Simulation summary

Calculations on Tl2Pt3 (P63/mmc) (r2SCAN-relaxed structure) with PBEsol + Boltzmann transport with a constant mean free path (remark: the same calculation in r2SCAN missed its lab check; the mean Hall coefficient's sign depends on the scattering that is assumed) yield an ordinary weak-field Hall coefficient at 295 K (negative if electron-like) (field along a) of -34.3 ×10⁻¹⁰ m³/C, an ordinary weak-field Hall coefficient at 295 K (negative if electron-like) (field along c) of 48.1 ×10⁻¹⁰ m³/C and an ordinary weak-field Hall coefficient at 295 K (negative if electron-like) (averaged over directions) of -6.80 ×10⁻¹⁰ m³/C. With HSE06 + Boltzmann transport with a constant relaxation time, we obtain for Pd3Ti2 (Cmcm) (crystal structure from r²SCAN, lattice constants ordered c < b < a) (remark: the same calculation in r2SCAN missed its lab check on Hall coefficients for a constant mean free path; the mean Hall coefficient's sign depends on the scattering that is assumed) an ordinary weak-field Hall coefficient at 295 K (negative if electron-like) (field along a) of 1.74 ×10⁻¹⁰ m³/C, an ordinary weak-field Hall coefficient at 295 K (negative if electron-like) (field along b) of -1.39 ×10⁻¹⁰ m³/C, an ordinary weak-field Hall coefficient at 295 K (negative if electron-like) (field along c) of -4.27 ×10⁻¹⁰ m³/C and an ordinary weak-field Hall coefficient at 295 K (negative if electron-like) (averaged over directions) of -1.31 ×10⁻¹⁰ m³/C.